DFT results

Q: What does DFT (r2SCAN) give for BaTeS2 (P-42_1m, No. 113)?
A: The formation energy is -1.27 eV/atom.

Q: What does r²SCAN+D3 give for BiAl(BO3)2 (C2)?
A: The formation energy is -2.47 eV/atom.

Task: estimate the DFT (r2SCAN) result for Rb2Se3 (Cmc2_1, No. 36).
Answer: formation energy -0.96 eV/atom

Task: estimate the DFT (r2SCAN) result for RbVB2O6 (Pmn2_1, No. 31).
Answer: formation energy -2.54 eV/atom